{"compound": "CsFeSnS4 (cesium iron tin sulfide)", "space_group": "Cm", "method": "r2SCAN linear response, Monte Carlo", "Néel temperature by linear response [K]": 222}
{"compound": "rock-salt cobalt monoxide", "space_group": "Fm-3m", "system": "transition: Néel", "method": "PBE+U linear response, Monte Carlo", "Néel temperature by linear response [K]": 251, "lab value": "Néel temperature = 290 K (rock salt)"}
{"compound": "CrSiO3", "space_group": "Pmma", "system": "transition: Néel", "method": "r2SCAN linear response, Monte Carlo", "Néel temperature by linear response [K]": 102}
{"compound": "K2NiPdF6 (potassium nickel palladium fluoride)", "space_group": "P4/mmm", "method": "r2SCAN linear response, Monte Carlo", "Néel temperature by linear response [K]": 539}
{"compound": "SrVH2O", "space_group": "I4/mcm", "method": "r2SCAN linear response, Monte Carlo", "Néel temperature by linear response [K]": 598}
{"compound": "In2VTe4 (indium vanadium telluride)", "space_group": "P-3m1", "method": "r2SCAN linear response, Monte Carlo", "Néel temperature by linear response [K]": 61}
{"compound": "ZnVBrCl3", "space_group": "Pmc21", "method": "r2SCAN linear response, Monte Carlo", "Néel temperature by linear response [K]": 243}
{"compound": "VReCl6 (vanadium rhenium chloride)", "space_group": "R3", "system": "transition: Néel", "method": "PBE+U linear response, Monte Carlo", "Néel temperature by linear response [K]": 161}
{"compound": "MnThN2", "space_group": "P3121", "method": "r2SCAN linear response, Monte Carlo", "Néel temperature by linear response [K]": 890}
{"compound": "Ca2CrOsO6", "space_group": "P21/m", "method": "r2SCAN linear response, Monte Carlo", "Néel temperature by linear response [K]": 359}
{"compound": "Rb2BeCo2Se4", "space_group": "P42/nnm", "system": "transition: Néel", "method": "r2SCAN linear response, Monte Carlo", "Néel temperature by linear response [K]": 219}
{"compound": "KCoO2 (potassium cobalt oxide)", "space_group": "I-42d", "system": "transition: Néel", "method": "PBE+U linear response, Monte Carlo", "Néel temperature by linear response [K]": 705}
{"compound": "perovskite potassium trifluoronickelate", "system": "transition: Néel", "method": "r2SCAN linear response, Monte Carlo", "Néel temperature by linear response [K]": 294, "lab value": "Néel temperature = 250 K (cubic perovskite)"}
{"compound": "Fe2VSi (iron vanadium silicide)", "space_group": "Fm-3m", "system": "transition: Néel", "method": "PBE linear response, Monte Carlo", "Néel temperature by linear response [K]": 149, "lab value": "Néel temperature = 42 K (quenched from 1073 K, commensurate order, sample-dependent, neutron diffraction)"}
{"compound": "K2CoPdF6 (potassium cobalt palladium fluoride)", "space_group": "P4/mbm", "method": "r2SCAN linear response, Monte Carlo", "Néel temperature by linear response [K]": 442}
{"compound": "orthorhombic lanthanum orthoferrite", "space_group": "Pnma", "system": "transition: Néel", "method": "r2SCAN+U linear response, Monte Carlo", "Néel temperature by linear response [K]": 568, "lab value": "Néel temperature = 738 K"}
{"compound": "Rb2CoPdCl6 (rubidium cobalt palladium chloride)", "space_group": "P4/mmm", "method": "r2SCAN linear response, Monte Carlo", "Néel temperature by linear response [K]": 556}
{"compound": "KIr(PO4)2", "space_group": "C2/m", "method": "r2SCAN linear response, Monte Carlo", "Néel temperature by linear response [K]": 31}
{"compound": "KNiH3 (potassium nickel hydride)", "space_group": "Pm-3m", "method": "r2SCAN linear response, Monte Carlo", "Néel temperature by linear response [K]": 725}
{"compound": "Rb7Pd6PtF21", "space_group": "R-3", "method": "r2SCAN linear response, Monte Carlo", "Néel temperature by linear response [K]": 777}
{"compound": "A-site-ordered perovskite TmCu3Fe4O12", "space_group": "Im-3", "method": "r2SCAN linear response, Monte Carlo", "Néel temperature by linear response [K]": 617}
{"compound": "YAcNi2O5 (yttrium actinium nickel oxide)", "space_group": "P4/mmm", "method": "r2SCAN linear response, Monte Carlo", "Néel temperature by linear response [K]": 402}
{"compound": "CsYMnSe3 (cesium yttrium manganese selenide)", "space_group": "Cmcm", "method": "r2SCAN linear response, Monte Carlo", "Néel temperature by linear response [K]": 97}
{"compound": "YCuO3 (yttrium copper oxide)", "space_group": "R-3c", "method": "r2SCAN linear response, Monte Carlo", "Néel temperature by linear response [K]": 754}